{"compound": "hydroxylated ZrO2(-111) in the monoclinic phase, with 4.5 bridging OH/nm²", "system": "MoO2Cl2 adsorbed on a full inhibitor layer of trimethoxy(propyl)silane (bound by Si(nPr)(OMe)3 + H* → SiC5H13O2* + CH4O; 2.3 per nm²), less one molecule per cell,, slab cell with a surface area of 1.33 nm²", "method": "r2SCAN+rVV10", "d(Cl_ads–Zr_surf), shortest [angstrom]": 2.71, "d(O_ads–Zr_surf), shortest [angstrom]": 2.24, "d(Mo_ads–O_surf), shortest [angstrom]": 2.04, "Mo height of the precursor above the pristine layer's top heavy atom [angstrom]": -3.4, "net Bader charge on the adsorbed molecule [e]": -0.26}